Computed values

Calculations on GeTe3I2 (P-3m1) with DFT (r2SCAN) yield a maximum eigenvalue of the hole effective-mass tensor of 5.01 m_0, an energy separation between the highest and second-highest valence bands at the VBM k-point of 0.47 eV, a minimum energy separation to the next conduction band for states near the CBM of 0.25 eV, a minimum VB1–VB2 splitting over states near the VBM of 0.37 eV and an electron effective mass averaged in the layer plane from r2SCAN of 0.17 m_0.